crystal; symmetry; case; functional; remark; result
Mo3Si; Pm-3n; Al on Si's site; PBEsol + defect scattering theory; not checked against measurements; residual resistivity in the dilute limit 0.548 μΩ cm per at.%
gaseous SiHFBr; -; name: bromofluorosilyl radical; ωB97M-V without VV10//ωB97X-D3(BJ); -; dipole moment 1.22 D
Ga vacancy near the interface of Al2O3 on GaN(0001); -; 6.1 Å into the GaN from interface 1, the Ga face, (0001), of GaN against Al2O3, at a site bonded to 4 N, Fermi level at the VBM of GaN, against α-Ga; HISS; "one site in one model; a hybrid's energy for a metal is a doubtful reference; not checked against measurements"; "formation energy (charge 0) 8.18 eV; formation energy (charge -1) 9.85 eV; formation energy (charge -2) 12.13 eV; formation energy (charge -3) 14.82 eV"
isolated neutral F–Re atom pair; -; lowest-energy state found, with respect to the isolated atoms; scalar-relativistic r2SCAN; "not checked against measurements; lacks spin-orbit coupling, which matters here"; "interaction energy (0.8 Å apart) 165.6 eV; interaction energy (0.9 Å apart) 95.72 eV; interaction energy (1 Å apart) 55.57 eV; interaction energy (1.1 Å apart) 31.52 eV; interaction energy (1.2 Å apart) 16.90 eV; interaction energy (1.3 Å apart) 8.142 eV"
Rh(acac)2 on Rh(211); -; acac: acetylacetonate; rev-vdW-DF2; -; "net Bader charge on the adsorbate -0.67 e; work function change on adsorption (one adsorbate per 1.78 nm²) -0.72 eV; highest harmonic wavenumber of the adsorbate 3056 cm-1"
gas-phase reaction AlMe2(OiPr) → AlMe2 + OiPr; -; -; ωB97M(2)//PBE0-D3(BJ); not checked against measurements; bond dissociation enthalpy at 298 K 498.6 kJ/mol
zinc-blende InAs; -; point defect Rh_In, dopant-favourable growth limit, (Δμ_Rh, Δμ_In) = (-0.82, -0.27) eV with respect to the elements; r2SCAN+rVV10 with HSE06 band edges; not checked against measurements; formation energy with Fermi level at valence band top (charge -1) 3.31 eV
α-quartz SiO2(0001) with 9.7 geminal silanols per nm²; -; "etch step (*O)Si(OH)3 + H2O(g) + H2O(g) → *OH + H2O(g) + Si(OH)4(g) (H2O breaking the last Si-O back bond, with a second H2O as the proton's relay; once the site has reacted with 1 H2O), 1.44 nm² cell"; transition-state theory on HSE06-D3(BJ)//r2SCAN+rVV10 with a CCSD(T) cluster correction; "r2SCAN+rVV10 missed its lab check on barriers; a higher saddle may lie on the way; the products lie above the transition state"; "log10 of the rate constant of crossing the barrier in s⁻¹ (from the adsorbed state, 25 °C) -28.6; log10 of the rate constant of crossing the barrier in s⁻¹ (from the adsorbed state, 250 °C) -11.5; log10 of the rate constant of crossing the barrier in s⁻¹ (from the adsorbed state, 600 °C) -2.5"
CH3CHCH2* dissociation to CH3CCH2* + H* at the (110) surface of molybdenum; -; -; RPBE//rev-vdW-DF2; -; "activation barrier from the adsorbed reactant 0.53 eV; energy of the transition state relative to the gas-phase reactant -0.19 eV"
hydroxylated TiO2(001) (anatase), 4.7 terminal OH nm⁻²; -; etch step *Ti + *OH + HCl(g) + H2O(g) → *Ti-Cl + H2O(g) + H2O(g) (HCl turning OH into H2O, with H2O as the proton's relay), surface unit cell of 1.28 nm²; r2SCAN+rVV10; the saddle covers only a later part of the step; lower bound on the transition state's imaginary frequency 58 cm-1
the gas-phase dissociative electron attachment e⁻ + GeMe3(OPh) → GeMe2(OPh) + CH3⁻; -; -; B2GP-PLYP-D3(BJ)//ωB97X-D3(BJ); not checked against measurements; thermochemical threshold energy at 0 K 3.42 eV
Cu; Fm-3m, no. 225; exchange of a solute Pt atom with a neighboring Cu vacancy, jump vector (0, 0.5, 0.5) in fractional coordinates, jump length 2.53 Å; r2SCAN + a wind-force scattering model; this method missed its lab check; electron-wind coefficient K, the wind's effective charge times the resistivity (negative if pushed along the electron flow) (current along the jump) -216 μΩ cm